{"compound": "non-crystalline SnO2", "system": "one Kr atom, at one cell's bottleneck, in a ring of 6 Sn and 6 O atoms, centred 1.59 Å from the nearest atom of the undisturbed glass, closest contact Kr to O 2.48 Å, at the transition state", "method": "r2SCAN+rVV10", "remark": "a learned potential made the glass; bonds of the glass change; a lower path may be missing", "Bader charge on Kr [e]": 0.01, "max. glass-atom displacement [Å]": 1.30, "strain energy of the glass network [eV]": 3.93}